Simulation summary

rutile TiO₂ (#136), H–Mg complex (Hᵢ–Mg(Ti)) / HSE06 hybrid DFT (remark: sensitive to the host's soft mode) / total magnetisation (charge state -1) 0 μB